Simulation summary

According to rev-vdW-DF2, a (100)-cut slab of Au1 Ca1 Ga1 (thickness t ≈ 8 Å (ordered-cell indices)) has a computed band gap of 0.00 eV.
At the mBEEF level, a (110)-oriented tetragonal Au2 Mg1 Mn1 surface (#123) (thickness t = 11.3 Å) shows a magnetic moment of 1.13 μB per atom.